Computed values

## PdAu$_4$Ag$_3$ in I4/mmm, +2.4% biaxial strain in the (001) plane, other dimensions held
hybrid DFT (HSE06) results
calculated electronic band gap: 0.0 eV